{"formula": "ordered Cd0.5Zn0.5Te", "sg": "P-4m2", "xc": "DFT (PBE)", "volume per atom [Å³/atom]": 32.8}
{"formula": "LuFe6Ge3Si3", "sg": "P-6m2", "case": "spin-unpolarized", "xc": "r2SCAN meta-GGA", "remark": "doubtful: it includes the strain energy of another functional's geometry", "energy relative to the ferromagnetically initialized state [meV per Fe atom]": 461.7}
{"formula": "ordered Ge0.625Si0.375", "sg": "P3m1", "case": "under biaxial strain of +1.5% in the (0001) plane", "xc": "GFN1-xTB (tight binding)", "minimum optical phonon frequency ω_min at the Γ point (imaginary modes negative) [1/cm]": 48.16}
{"formula": "Pt6GeSi2", "sg": "P31m", "xc": "DFT-LDA", "DOS within ~0.2 eV of EF [states/eV per atom]": 0.184}
{"formula": "CoNi2Ge6", "sg": "I4/mmm", "case": "+1% equibiaxial strain in (001), other strain components zero", "xc": "DFT (PBE)", "mean nearest-neighbor separation [Å]": 2.484, "smallest first-neighbour distance of nickel [Å]": 2.492, "distance from nickel to the furthest atom in its first coordination sphere [Å]": 2.517}
{"formula": "HgSnMgO3", "sg": "Pmm2", "case": "P = 12 GPa", "xc": "DFT (PBEsol)", "theoretical energy gap [eV]": 0.00}
{"formula": "Pd6AlBBi", "sg": "P-6", "xc": "revTPSS", "theoretical energy gap [eV]": 0.00}
{"formula": "FeB2", "sg": "Pnma", "case": "under biaxial strain of +1% in the (010) plane", "xc": "r2SCAN meta-GGA", "distance from boron to the furthest atom in its first coordination sphere [Å]": 2.239, "out-of-plane strain ε⊥ for the (010) orientation [%]": -0.402}
{"formula": "Co3NiSi8", "sg": "Pm-3m", "xc": "DFT-LDA", "DOS within ~0.4 eV of EF [states/eV per atom]": 0.294}
{"formula": "tetragonal ZrOS", "case": "under uniaxial strain of -1% in the [110] direction", "xc": "DFT (PBEsol)", "energy difference ΔE with respect to the unstrained lattice [meV atom⁻¹]": 1.219, "stress along the uniaxial loading direction (positive for tension) [GPa]": -2.790}
{"formula": "Hf3TiSSe7", "case": "2D form", "xc": "DFT (PBE)", "valence band maximum below the vacuum level [eV]": 5.56}
{"formula": "ordered In0.75Ga0.25Te", "sg": "Cmmm", "xc": "PET-MAD-S 1.6 (machine-learned potential)", "minimum optical phonon frequency ω_min at the Γ point (imaginary modes negative) [1/cm]": 34.12}
{"formula": "AgBSi", "sg": "P6_3/mmc", "case": "P = 10 GPa", "xc": "DFT (PBE)", "DOS within ~0.2 eV of EF [states/eV per atom]": 0.141}
{"formula": "GeSi3C3Sn", "sg": "R3m", "xc": "PET-OMAD-S (machine-learned potential)", "formation energy [eV/atom]": 0.34}
{"formula": "Hf3ZrC3N", "sg": "Pmmm", "xc": "rSCAN", "DOS within ~0.2 eV of EF [states/eV per atom]": 0.163}
{"formula": "EuIrP", "sg": "P2_13", "xc": "PBE+U", "magnetic moment [μ_B/atom]": 2.33}
{"formula": "HfSnS4", "sg": "P3m1", "case": "+2% equibiaxial strain in (0001), other strain components zero", "xc": "PBE0", "theoretical direct gap Eg,dir [eV]": 3.302}
{"formula": "PbCl2", "sg": "P-3m1", "xc": "rev-vdW-DF2", "remark": "doubtful", "unit-cell parameter c [Å]": 5.652}
{"formula": "HfSiC2", "sg": "P6_3mc", "xc": "WC", "volume per atom [Å³/atom]": 13.2}
{"formula": "AlB2N3", "sg": "Cmc21", "xc": "GW (G0W0@PBEsol)", "theoretical energy gap [eV]": 5.96}
{"formula": "AlTiCN", "sg": "R3m", "xc": "DFT (PBEsol)", "DOS within ~0.2 eV of EF [states/eV per atom]": 0.074}
{"formula": "γ′-Co4N", "xc": "PET-OMat-S (machine-learned potential)", "formation energy [eV/atom]": 0.05}
{"formula": "SiC3", "sg": "Pmm2", "case": "P = 8 GPa", "xc": "PBE+D3(BJ)", "lattice parameter a [Å]": 2.813, "unit-cell parameter c [Å]": 5.033, "mass density [g/cm^3]": 2.646, "mean nearest-neighbor separation [Å]": 1.553, "smallest first-neighbour distance of carbon [Å]": 1.329, "distance from carbon to the furthest atom in its first coordination sphere [Å]": 1.629}
{"formula": "Li2SnN2", "sg": "P-3m1", "xc": "TPSS", "volume per atom [Å³/atom]": 10.2}